Computed values

orthorhombic Ti<sub>5</sub>TaAlSnO(0 1 2) surface (Pmn2<sub>1</sub>) | DFT (PBEsol) | surface energy: 2.02 J m⁻²